DFT results

Q: What does BEEF-vdW give for ordered Zr0.5Ti0.5Ir3 (space group R-3m) (superlattice period 2 + 2)?
A: The D(E) averaged from about 0.4 eV below to about 0.4 eV above EF is 0.754 states/eV per atom.

Q: What does AM05+SOC give for Ni4Fe (space group I4/m)?
A: The D(E) averaged from about 0.4 eV below to about 0.4 eV above EF is 1.177 states/eV per atom, the maximum atom-resolved spin moment is 2.677 μ_B and the largest single-atom μ_orb (magnitude) is 0.051 μ_B.

Q: What does GGA-PBEsol give for MgRu2CoC (space group P4/mmm)?
A: The D(E) averaged from about 0.4 eV below to about 0.4 eV above EF is 1.030 states/eV per atom.

Q: What does r²SCAN give for PtIrSi2 (space group P2_1/c) (superlattice period 2 + 2)?
A: The D(E) averaged from about 0.4 eV below to about 0.4 eV above EF is 0.160 states/eV per atom.

Q: What does GGA-PBEsol give for α-MoB2?
A: The D(E) averaged from about 0.4 eV below to about 0.4 eV above EF is 0.483 states/eV per atom.

Q: What does r²SCAN give for Zn2SiGeP4 (space group Pm) (superlattice period 1 + 1)?
A: The D(E) averaged from about 0.4 eV below to about 0.4 eV above EF is 0.112 states/eV per atom.

Task: estimate the MS2 result for V2Ru4ZnSi (space group P4/mmm) (1 + 1 superlattice).
Answer: D(E) averaged from about 0.4 eV below to about 0.4 eV above EF 0.184 states/eV per atom

Q: What does r²SCAN give for ordered Ba0.5Ca0.5Ag2 (space group Pmma) (superlattice period 2 + 2)?
A: The D(E) averaged from about 0.4 eV below to about 0.4 eV above EF is 0.428 states/eV per atom.

Task: estimate the DFT-LDA result for TaMoC2 (space group P-6m2) (1 + 1 superlattice).
Answer: D(E) averaged from about 0.4 eV below to about 0.4 eV above EF 0.518 states/eV per atom

Q: What does WC give for AuAgPt6 (space group P4/mmm) (superlattice period 1 + 1)?
A: The D(E) averaged from about 0.4 eV below to about 0.4 eV above EF is 0.996 states/eV per atom.

Q: What does r²SCAN give for LaNiSiN (space group P4/nmm)?
A: The D(E) averaged from about 0.4 eV below to about 0.4 eV above EF is 0.434 states/eV per atom.

Task: estimate the mTASK result for CrYO4 (space group I4_1/amd).
Answer: D(E) averaged from about 0.4 eV below to about 0.4 eV above EF 0.327 states/eV per atom, electron spin polarization in an energy window around EF 100 % and maximum atom-resolved spin moment 1.171 μ_B

Q: What does GGA-PBEsol give for AlZn2La4 (space group R-3m)?
A: The D(E) averaged from about 0.4 eV below to about 0.4 eV above EF is 1.049 states/eV per atom.

Task: estimate the vdW-DF2 result for LaScPd2Ga2 (space group P-3m1).
Answer: D(E) averaged from about 0.4 eV below to about 0.4 eV above EF 0.752 states/eV per atom

Task: estimate the rev-vdW-DF2 result for TaZrC2 (space group R-3m) (superlattice period 1 + 1).
Answer: D(E) averaged from about 0.4 eV below to about 0.4 eV above EF 0.273 states/eV per atom, VRH shear modulus G 206.2 GPa, E_Hill 497.8 GPa, Poisson's ratio (Hill) 0.207, polycrystalline P-wave velocity 7.338 km s⁻¹ and polycrystalline transverse sound velocity 4.460 km s⁻¹

Q: What does GGA-PBEsol give for MnCo2 (space group Fd-3m)?
A: The D(E) averaged from about 0.4 eV below to about 0.4 eV above EF is 1.106 states/eV per atom, the electron spin polarization in an energy window around EF is -38.12 % and the maximum atom-resolved spin moment is 3.258 μ_B.

Q: What does r²SCAN+SOC give for CaIrPtSiGe (space group P21/m) (2 + 2 superlattice)?
A: The D(E) averaged from about 0.4 eV below to about 0.4 eV above EF is 0.341 states/eV per atom.

Q: What does GGA-PBEsol give for BiIn2Au2 (space group P3m1)?
A: The D(E) averaged from about 0.4 eV below to about 0.4 eV above EF is 0.422 states/eV per atom.

Task: estimate the OFR2 result for Na2NiCuAs2 (space group P-6m2).
Answer: D(E) averaged from about 0.4 eV below to about 0.4 eV above EF 0.601 states/eV per atom

Q: What does BEEF-vdW give for Zr2Al3 (space group Fdd2)?
A: The D(E) averaged from about 0.4 eV below to about 0.4 eV above EF is 0.597 states/eV per atom.

Q: What does r²SCAN give for AlPtCoMn (space group F-43m)?
A: The D(E) averaged from about 0.4 eV below to about 0.4 eV above EF is 0.228 states/eV per atom, the electron spin polarization in an energy window around EF is 65.18 % and the maximum atom-resolved spin moment is 3.585 μ_B.

Task: estimate the DFT-LDA result for Co2Fe4SiGe (space group Pmn2_1) (superlattice period 2 + 2).
Answer: D(E) averaged from about 0.4 eV below to about 0.4 eV above EF 0.767 states/eV per atom, electron spin polarization in an energy window around EF -11.33 % and maximum atom-resolved spin moment 2.566 μ_B

Q: What does BEEF-vdW give for VSiO2 (space group R-3m)?
A: The D(E) averaged from about 0.4 eV below to about 0.4 eV above EF is 0.553 states/eV per atom.

Q: What does r²SCAN give for Co2WMoTi2Nb2 (space group Pma2) (superlattice period 2 + 2)?
A: The D(E) averaged from about 0.4 eV below to about 0.4 eV above EF is 0.850 states/eV per atom.